Computed values

RPBE on rescaled r2SCAN geometries gives F at a vacancy trap on the Si sublattice of CoSi (P213) (F adjacent to 6 Co and 3 Si, including the cost of creating the Si vacancy, relative to gas-phase F2 and pure silicon) (remark: not checked against measurements) a heat of solution without zero-point correction of 2.31 eV and a solution energy E_sol with r²SCAN ZPE of 2.32 eV.
PBEsol on r2SCAN geometries gives the Ta_Al defect in AlRu (Pm-3m) (chemical potentials bounded by the elemental phases or spontaneous vacancy formation, competing compounds not considered) (remark: not checked against measurements) a Ta impurity formation energy in the Ru-rich limit, referenced to bulk Ta of -1.70 eV and a Ta impurity formation energy in the Al-rich limit, referenced to bulk Ta of -0.44 eV.
HSE06 on r2SCAN geometries gives interstitial Ag in amorphous SiO2 (charge -1, Fermi level at the gap centre, ⟨lowest-energy site⟩ averaged over the simulation cells) (remark: not checked against measurements; a learned potential made the glass) an insertion energy relative to an isolated Ag atom of 2.49 eV.
optB86b-vdW on r2SCAN geometries gives the Ag_Ti defect in Ti (P63/mmc) (remark: not checked against measurements) a heat of solution of Ag from bulk silver of 0.22 eV.
r2SCAN+rVV10 on rescaled r2SCAN geometries predicts that the bound vacancy–fluorine pair in Pt (Fm-3m) (vacancy creation plus F insertion from a F2 gas reservoir, F–Pt coordination number 12) (remark: not checked against measurements; run without spin, though r2SCAN would give the crystal moments) has a heat of solution without zero-point correction of 0.25 eV and a solution energy E_sol with r²SCAN ZPE of 0.24 eV.
PBEsol on r2SCAN geometries predicts that the Co_N defect in NbN (P-6m2) (chemical potentials bounded by the elemental phases or spontaneous vacancy formation, competing compounds not considered) (remark: not checked against measurements) has a Co impurity formation energy in the Nb-rich limit, referenced to bulk Co of 4.81 eV and a Co impurity formation energy in the N-rich limit, referenced to bulk Co of 7.47 eV.
r2SCAN predicts that the Co_Ta defect in TaC (Fm-3m) (chemical potentials bounded by the elemental phases or spontaneous vacancy formation, competing compounds not considered) (remark: not checked against measurements) has a Co impurity formation energy in the Ta-rich limit, referenced to bulk Co of 2.23 eV and a Co impurity formation energy in the C-rich limit, referenced to bulk Co of 1.60 eV.
rev-vdW-DF2 on r2SCAN+rVV10 geometries gives one Kr atom in amorphous Si4O5N2 (at one cell's lowest site, centred 2.63 Å from the nearest atom of the undisturbed glass, closest contact Kr to O 2.85 Å) (remark: not checked against measurements; a learned potential made the glass) a dissolution energy (referenced to the free gas, negative if favorable) of 0.27 eV.
r2SCAN predicts that O at a vacancy trap on the N sublattice of AlTiN2 (I41/amd) (O next to 3 Al and 3 Ti, including the vacancy's formation, O taken from H2O with release of H2, removed N referred to the pure element) (remark: not checked against measurements) has a heat of solution without zero-point correction of 0.76 eV and a zero-point-corrected energy of solution ΔE_sol of 0.54 eV.
RPBE on rescaled r2SCAN geometries gives the N_i defect in W (Im-3m) (lowest-energy site, N coordinated by 6 W, relative to gas-phase N2) (remark: the same calculation in r2SCAN missed its lab check on heats of solution) a heat of solution without zero-point correction of 1.79 eV and a solution energy E_sol with r²SCAN ZPE of 1.82 eV.
RPBE on r2SCAN geometries gives interstitial Ag in amorphous TiSi (inserted into the largest voids, then relaxed, average over sites) (remark: not checked against measurements; a learned potential made the glass) a heat of solution relative to bulk Ag of 1.19 eV.
PBEsol on r2SCAN geometries predicts that the Co_i defect in Hf (P63/mmc) (remark: not checked against measurements) has a heat of solution of Co from bulk cobalt of 1.15 eV.
r2SCAN gives Si on Al's site in TiAl3 (I4/mmm) (the lowest of the inequivalent sites) (remark: not checked against measurements) a heat of solution of silicon (references: bulk Si and bulk Al) of -0.15 eV.
PBEsol on rescaled r2SCAN geometries gives H trapped at a vacancy of Si in TiSi (Pnma) (H next to 3 Ti, including the vacancy's formation, H taken from H2 gas, removed Si referred to the pure element) (remark: not checked against measurements) a heat of solution without zero-point correction of 1.95 eV and a solution energy E_sol with r²SCAN ZPE of 2.00 eV.
r2SCAN+rVV10 on r2SCAN geometries predicts that an extra Zn atom in borosilicate glass with four B to 15 Si (charge +1, Fermi level at the gap centre, ⟨lowest-energy site⟩ averaged over the simulation cells) (remark: not checked against measurements; the glass is a bond-switching model) has a heat of solution relative to bulk Zn of 2.12 eV and an insertion energy relative to an isolated Zn atom of 0.43 eV.
r2SCAN gives interstitial Ag in amorphous Cu50Ta50 (inserted into the largest voids, then relaxed, average over sites) (remark: not checked against measurements; a learned potential made the glass) a heat of solution relative to bulk Ag of 1.11 eV and an E_sol at the TS of the minimum-barrier hop (vs. bulk Ag) of 2.39 eV.
PBEsol on r2SCAN geometries gives an added Co atom in hydrogenated amorphous silicon carbide with 42% H (SiC:H) (charge +1, Fermi level at the gap centre, ⟨lowest-energy site⟩ averaged over the simulation cells) (remark: not checked against measurements; the glass is a bond-switching model; this method may prefer other sites) a heat of solution relative to bulk Co of 2.22 eV and an insertion energy relative to an isolated Co atom of -3.60 eV.
r2SCAN predicts that the Ge_Si defect in CoSi2 (Fm-3m) (chemical potentials bounded by the elemental phases or spontaneous vacancy formation, competing compounds not considered) (remark: not checked against measurements) has a Ge impurity formation energy in the Co-rich limit, referenced to bulk Ge of 0.16 eV and a Ge impurity formation energy in the Si-rich limit, referenced to bulk Ge of 0.77 eV.
r2SCAN+rVV10 on rescaled r2SCAN geometries gives B at a vacancy trap on the Sc sublattice of ScAl3 (Pm-3m) (B with 4 Al and 1 Sc neighbors, incl. vacancy formation, μ_B from α-rhombohedral B, μ_Sc from pure Sc) (remark: not checked against measurements; a site further from the vacancy may bind it more) a heat of solution without zero-point correction of 4.09 eV.
PBE0-D3(BJ) on r2SCAN+rVV10 geometries gives one triplet O2 molecule in organosilicate glass (SiCOH) with 25% of its bridges as Si-CH2-Si (Si32C16O48H32 model) (lowest-energy site in one cell, centered 2.69 Å from the nearest atom of the pristine glass, shortest contact O–H 2.76 Å) (remark: not checked against measurements; the glass is a bond-switching model; the search can miss sites where the gas takes an electron or reacts) a dissolution energy (referenced to the free gas, negative if favorable) of -0.19 eV.
r2SCAN predicts that Cl at a vacancy trap on the N sublattice of TaN (P-62m) (Cl with 5 Ta and 4 N neighbors, incl. vacancy formation, μ_Cl from HCl with H2 released, μ_N from pure N) (remark: not checked against measurements) has a heat of solution without zero-point correction of 7.73 eV and a zero-point-corrected energy of solution ΔE_sol of 7.76 eV.
r2SCAN gives F at a vacancy trap on the N sublattice of ZrN (Fm-3m) (N vacancy creation plus F insertion beside 6 Zr, chemical potentials set by F2 gas and pure nitrogen) (remark: not checked against measurements) a heat of solution without zero-point correction of 0.28 eV and a zero-point-corrected energy of solution ΔE_sol of 0.29 eV.
r2SCAN+rVV10 on r2SCAN geometries predicts that interstitial Li in amorphous Zn2SiO4 (charge +1, Fermi level at the gap centre, ⟨lowest-energy site⟩ averaged over the simulation cells) (remark: not checked against measurements; a learned potential made the glass) has a heat of solution relative to bulk Li of -2.93 eV and an insertion energy relative to an isolated Li atom of -4.55 eV.
r2SCAN predicts that Cl at a vacancy trap on the Si sublattice of TiSi2 (Fddd) (Cl adjacent to 5 Ti and 9 Si, including the cost of creating the Si vacancy, relative to gas-phase Cl2 and pure silicon) (remark: not checked against measurements) has a heat of solution without zero-point correction of 1.02 eV and a zero-point-corrected energy of solution ΔE_sol of 1.04 eV.
DD-PBE0 on r2SCAN geometries predicts that an extra Ga atom in hydrogenated amorphous silicon carbonitride (SiCN:H) with 21% H (charge +1, Fermi level at mid-gap, mean over cells' lowest sites) (remark: not checked against measurements; the glass is a bond-switching model; the guest binds to a flaw of the glass in some cells; the glass settled further in some cells) has an insertion energy relative to an isolated Ga atom of -2.62 eV.
rev-vdW-DF2 on r2SCAN+rVV10 geometries predicts that one HF molecule in BPSG with an atomic ratio B:P:Si = 3:2:14 (modeled as Si28B6P4O75) (lowest-energy site in one cell, centered 2.52 Å from the nearest atom of the pristine glass, shortest contact H–O 1.61 Å) (remark: not checked against measurements; the glass is a bond-switching model; for the intact gas, which may also react with the glass) has a dissolution energy (referenced to the free gas, negative if favorable) of -0.61 eV.
r2SCAN on r2SCAN+rVV10 geometries predicts that one CO2 molecule in amorphous SiO2 structure of typical density obtained via bond-switching moves (lowest-energy site in one cell, centered 3.04 Å from the nearest atom of the pristine glass, shortest contact C–O 3.04 Å) (remark: not checked against measurements; the glass is a bond-switching model) has a dissolution energy (referenced to the free gas, negative if favorable) of -0.24 eV.
PBEsol on rescaled r2SCAN geometries gives O at a vacancy trap on the Ti sublattice of Ti5Si3 (P63/mcm) (the lowest of the inequivalent Ti sites, O next to 5 Ti, including the vacancy's formation, O taken from H2O with release of H2, removed Ti referred to the pure element) (remark: not checked against measurements; a site further from the vacancy may bind it more) a heat of solution without zero-point correction of 0.56 eV and a solution energy E_sol with r²SCAN ZPE of 0.33 eV.
r2SCAN gives an added Na atom in a-SiCN:H (H content 21 at.%) (charge +1, Fermi level at the gap centre, ⟨lowest-energy site⟩ averaged over the simulation cells) (remark: not checked against measurements; the glass is a bond-switching model; the guest binds to a flaw of the glass in some cells; the glass settled further in some cells) a heat of solution relative to bulk Na of -0.73 eV and an insertion energy relative to an isolated Na atom of -1.81 eV.
r2SCAN gives an extra Ta atom in amorphous TiSi (relaxed from the largest voids, mean over sites) (remark: not checked against measurements; a learned potential made the glass) a heat of solution relative to bulk Ta of -0.19 eV.
r2SCAN predicts that the Cu_Si defect in WSi2 (I4/mmm) (remark: not checked against measurements; may not be converged with the cell's size) has a heat of solution of copper (references: bulk Cu and bulk Si) of 1.12 eV.
r2SCAN gives Ni on N's site in HfN (Fm-3m) (remark: not checked against measurements) a heat of solution of nickel (references: bulk Ni, N2) of 4.81 eV.